initially clean Au(100) after adsorption of 11.9 Cl atoms per nm², 1.34 nm² supercell
functional: r2SCAN+rVV10
remark: a rebuilt layer, which a real surface needn't reach; from a provisional projection
ICOHP_avg before modification (unbroken backbonds to Au neighbors, lifted surface Au coordinated to 2 added Cl): -0.83 eV
average ICOHP of the intact back bonds to Au after modification, for a lifted surface Au atom bonded to 2 added Cl: -0.20 eV